Task: estimate the r2SCAN meta-GGA result for Fe3GaGe2 [P6/mmm].
Answer: mean Bader effective charge Q_B of Fe 0.07 e, mean Bader effective charge Q_B of Ga 0.14 e and mean Bader effective charge Q_B of Ge -0.17 e

Task: estimate the r2SCAN meta-GGA result for hexagonal InCoTi [P-62m].
Answer: mean Bader effective charge Q_B of Ti 1.27 e, mean Bader effective charge Q_B of Co -0.99 e and mean Bader effective charge Q_B of In -0.29 e